{"formula": "SrCaPdGa", "sg": "Amm2", "xc": "r²SCAN", "interband ε2 (3 eV)": 4.7, "interband ε2 (5 eV)": 3.2}
{"formula": "YAg3", "sg": "Pm-3n", "xc": "r²SCAN", "interband ε2 (3 eV)": 9.6, "interband ε2 (5 eV)": 4.5}
{"formula": "SrSc4Pt5", "sg": "P4/mmm", "xc": "r²SCAN", "interband ε2 (3 eV)": 4.1, "interband ε2 (5 eV)": 14}
{"formula": "ScMgNiZn", "sg": "F-43m", "xc": "r²SCAN", "interband ε2 (3 eV)": 11, "interband ε2 (5 eV)": 5.9}
{"formula": "La3Pd2Sn7", "sg": "Cmmm", "xc": "r²SCAN", "interband ε2 (3 eV)": 15, "interband ε2 (5 eV)": 7.6}
{"formula": "Ba2Pd6AlGe", "sg": "C2/m", "xc": "r²SCAN", "interband ε2 (3 eV)": 10, "interband ε2 (5 eV)": 4.4}
{"formula": "Mn2RhIr", "sg": "I4/mmm", "xc": "r²SCAN", "interband ε2 (0.5 eV)": 34, "interband ε2 (0.75 eV)": 43, "interband ε2 (1 eV)": 30, "interband ε2 (1.25 eV)": 30, "interband ε2 (1.5 eV)": 35, "interband ε2 (2 eV)": 42}
{"formula": "Cu5GaGe", "sg": "Cmcm", "xc": "r²SCAN", "interband ε2 (3 eV)": 13, "interband ε2 (5 eV)": 7.0}
{"formula": "Bi3Te2S", "sg": "P-3m1", "xc": "r²SCAN+rVV10", "interband ε2 (3 eV)": 30, "interband ε2 (5 eV)": 3.3}
{"formula": "SrLaZn4", "sg": "Imm2", "xc": "r²SCAN", "interband ε2 (3 eV)": 6.5, "interband ε2 (5 eV)": 5.8}
{"formula": "SrCaCu3", "sg": "Cmcm", "xc": "r²SCAN", "interband ε2 (0.5 eV)": 48, "interband ε2 (0.75 eV)": 33, "interband ε2 (1 eV)": 25, "interband ε2 (1.25 eV)": 22, "interband ε2 (1.5 eV)": 15, "interband ε2 (2 eV)": 10}
{"formula": "PtAu4Zn5", "sg": "P4/mmm", "xc": "r²SCAN", "interband ε2 (3 eV)": 10, "interband ε2 (5 eV)": 4.4}
{"formula": "YNi3Ga2", "sg": "P6/mmm", "xc": "r²SCAN", "interband ε2 (0.5 eV)": 81, "interband ε2 (0.75 eV)": 52, "interband ε2 (1 eV)": 33, "interband ε2 (1.25 eV)": 25, "interband ε2 (1.5 eV)": 24, "interband ε2 (2 eV)": 19}
{"formula": "RhCuSn4", "sg": "I41/amd", "xc": "r²SCAN", "interband ε2 (0.5 eV)": 66, "interband ε2 (0.75 eV)": 41, "interband ε2 (1 eV)": 36, "interband ε2 (1.25 eV)": 31, "interband ε2 (1.5 eV)": 33, "interband ε2 (2 eV)": 32}
{"formula": "La2Rh4Ga3Al", "sg": "P-4m2", "xc": "r²SCAN", "interband ε2 (0.5 eV)": 59, "interband ε2 (0.75 eV)": 52, "interband ε2 (1 eV)": 38, "interband ε2 (1.25 eV)": 30, "interband ε2 (1.5 eV)": 26, "interband ε2 (2 eV)": 19}
{"formula": "Pd7InGe2", "sg": "I4/mmm", "xc": "r²SCAN", "interband ε2 (3 eV)": 10, "interband ε2 (5 eV)": 5.6}
{"formula": "LaRh5Sb2", "sg": "Immm", "xc": "r²SCAN", "interband ε2 (3 eV)": 12, "interband ε2 (5 eV)": 6.8}
{"formula": "In3SbTe2", "sg": "Immm", "xc": "r²SCAN+rVV10", "interband ε2 (0.5 eV)": 34, "interband ε2 (0.75 eV)": 11, "interband ε2 (1 eV)": 6.6, "interband ε2 (1.25 eV)": 6.6, "interband ε2 (1.5 eV)": 8.4, "interband ε2 (2 eV)": 22}
{"formula": "BaCa2LaPt", "sg": "P4/mmm", "xc": "r²SCAN", "interband ε2 (0.5 eV)": 49, "interband ε2 (0.75 eV)": 29, "interband ε2 (1 eV)": 25, "interband ε2 (1.25 eV)": 21, "interband ε2 (1.5 eV)": 14, "interband ε2 (2 eV)": 13}
{"formula": "LaMg2GaGe", "sg": "I4mm", "xc": "r²SCAN", "interband ε2 (0.5 eV)": 66, "interband ε2 (0.75 eV)": 34, "interband ε2 (1 eV)": 21, "interband ε2 (1.25 eV)": 22, "interband ε2 (1.5 eV)": 19, "interband ε2 (2 eV)": 19}
{"formula": "Y2Au4Zn", "sg": "C2/m", "xc": "r²SCAN", "interband ε2 (3 eV)": 13, "interband ε2 (5 eV)": 6.6}
{"formula": "SrCaCu2Ga2", "sg": "P-3m1", "xc": "r²SCAN", "interband ε2 (0.5 eV)": 49, "interband ε2 (0.75 eV)": 34, "interband ε2 (1 eV)": 21, "interband ε2 (1.25 eV)": 23, "interband ε2 (1.5 eV)": 19, "interband ε2 (2 eV)": 6.9}
{"formula": "cubic Laves phase TbAl2", "xc": "r²SCAN", "interband ε2 (0.5 eV)": 50, "interband ε2 (0.75 eV)": 36, "interband ε2 (1 eV)": 31, "interband ε2 (1.25 eV)": 26, "interband ε2 (1.5 eV)": 29, "interband ε2 (2 eV)": 37}
{"formula": "SrLa2AlO", "sg": "P4/mmm", "xc": "r²SCAN+rVV10", "interband ε2 (0.5 eV)": 7.2, "interband ε2 (0.75 eV)": 20, "interband ε2 (1 eV)": 29, "interband ε2 (1.25 eV)": 35, "interband ε2 (1.5 eV)": 28, "interband ε2 (2 eV)": 16}
{"formula": "Y4PdPSe2", "sg": "P2/m", "xc": "r²SCAN", "interband ε2 (3 eV)": 7.1, "interband ε2 (5 eV)": 8.1}
{"formula": "VW2Mo3", "sg": "Cmmm", "xc": "r²SCAN", "interband ε2 (0.5 eV)": 37, "interband ε2 (0.75 eV)": 26, "interband ε2 (1 eV)": 32, "interband ε2 (1.25 eV)": 35, "interband ε2 (1.5 eV)": 34, "interband ε2 (2 eV)": 26}
{"formula": "SrMnSbO6", "sg": "P312", "xc": "r²SCAN+U", "interband ε2 (0.5 eV)": 13, "interband ε2 (0.75 eV)": 8.2, "interband ε2 (1 eV)": 4.6, "interband ε2 (1.25 eV)": 1.0, "interband ε2 (1.5 eV)": 0.74, "interband ε2 (2 eV)": 0.86}
{"formula": "ZrGaSb", "sg": "Fdd2", "xc": "r²SCAN", "interband ε2 (0.5 eV)": 30, "interband ε2 (0.75 eV)": 35, "interband ε2 (1 eV)": 33, "interband ε2 (1.25 eV)": 27, "interband ε2 (1.5 eV)": 28, "interband ε2 (2 eV)": 23}
{"formula": "YAu2Al2", "sg": "P4/nmm", "xc": "r²SCAN", "interband ε2 (0.5 eV)": 53, "interband ε2 (0.75 eV)": 31, "interband ε2 (1 eV)": 26, "interband ε2 (1.25 eV)": 23, "interband ε2 (1.5 eV)": 19, "interband ε2 (2 eV)": 11}
{"formula": "Li2Mg2NiPtIn2", "sg": "P-4m2", "xc": "r²SCAN", "interband ε2 (3 eV)": 8.2, "interband ε2 (5 eV)": 6.1}
{"formula": "CaIr2Sb2", "sg": "P4/nmm", "xc": "r²SCAN", "interband ε2 (3 eV)": 7.6, "interband ε2 (5 eV)": 8.0}
{"formula": "ThPt3Si", "sg": "I4mm", "xc": "r²SCAN", "interband ε2 (0.5 eV)": 28, "interband ε2 (0.75 eV)": 38, "interband ε2 (1 eV)": 47, "interband ε2 (1.25 eV)": 36, "interband ε2 (1.5 eV)": 29, "interband ε2 (2 eV)": 10}